| formula | space group | case | theory | result |
|---|---|---|---|---|
| FeSi<sub>5</sub> | I4/mcm | in the FeGa<sub>5</sub> lattice | r2SCAN meta-GGA | mean nearest-neighbor separation 2.496 angstrom; mean first-shell distance ⟨R⟩ for the Si site 2.697 angstrom |
| BiCu<sub>2</sub>Sr<sub>2</sub>Sb | P-4m2 | in the Ca<sub>2</sub>Cu<sub>2</sub>BiSb lattice | r2SCAN meta-GGA | mean nearest-neighbor separation 2.832 angstrom; mean distance between the strontium site and the 4 closest atoms 2.845 angstrom |